Calculated properties

- In3PAs2 (Imm2), (100) surface, 6.4 Å film: GGA-PBEsol ionisation energy 5.01 eV
- NaGaO2 (Pna21), (010) surface, 7.2 Å film: SevenNet-0 (machine-learned potential) E_surf 1.02 J m-2
- Ba2MgO3 (C2/c), (0 0 1) face, 12.5 Å film: r²SCAN+D3(BJ) E_surf 0.95 J m-2
- ordered In0.8Al0.2P0.6As0.4 (Imm2), neutral P-site vacancy (next to 2 Al and 2 In), 30-atom cell, from the pure elements: DFT-LDA (remark: doubtful: it includes the strain energy of another functional's geometry) E_form 3.25 eV